Formula; Case; Theory; Remark; Shortest bond from adsorbate N to surface Mo [Å]; Shortest bond from adsorbate Zr to surface O [Å]; Largest change in Zr-N bond length on adsorption [Å]; Largest change in Zr-C bond length on adsorption [Å]; Largest change in C-N bond length on adsorption [Å]
ZrCp(NMe2)3 adsorbed on Mo(110), with half a layer of O in threefold hollows (2×1); coverage 0.89 × 10¹⁴ cm⁻², molecular state; r2SCAN+rVV10; at best metastable, as a reacted form is lower in r2SCAN+rVV10; 2.38; 2.16; 0.344; 0.067; 0.033